Calculated properties

Within LDA on r2SCAN+rVV10 geometries, an unsupported (111) thin film of fluorite-structured CeO$_2$ (Fm-3m) with 6 cation layers (1×2 cell, bare, 1 Zr_Ce per 102 Å² cell, dopants in the second cation layer) (remark: not checked against measurements) is found to have a solution energy (taking up monoclinic ZrO2 and giving off fluorite CeO2) of 0.596 eV per Zr and a change on doping in the vacuum-level step (face near the dopants minus far face) of 0.00 eV.